r²SCAN run on Cd2OS (#36) finished: calculated band gap Eg = 0.5 eV
GGA-PBEsol run on WSnS3Te (Imm2) finished: electronic DOS in a window of about ±0.4 eV centered on the Fermi energy = 0.382 states/eV per atom
r2SCAN+D3(BJ) run on GeSiCSn (Pmm2), (010) surface, 16.9 Å film (remark: doubtful) finished: electronic DOS in a window of about ±0.2 eV centered on the Fermi energy = 0.234 states/eV per atom
GGA-PBEsol run on HfTiTe4(110) slab (#74), 5.5 Å film finished: γ_surf = 0.4 J/m^2
r²SCAN run on Ti3W (#63), neutral W_Ti defect (14-fold site), 32-atom cell finished: electronic DOS in a window of about ±0.4 eV centered on the Fermi energy = 1.379 states/eV per atom
GGA-PBEsol run on Pt2AuSn6 (P-31m), (10-10) surface, 11.5 Å film finished: γ_surf = 1.0 J/m^2
v2-sregTM run on rock-salt InAs (Fm-3m), (110) surface, 4.0 Å film finished: vacuum work function = 4.7 eV; vs observed: InAs (F-43m): work function 4.9 eV (single crystal, (110) face, cleaved facet)
SevenNet-l3i5 (machine-learned potential) run on ZnPb3S4 (#221) (remark: doubtful: the cell and its end members may not have kept one structure) finished: formation energy referenced to the Fm-3m phases of PbS and ZnS = 110.0 meV per atom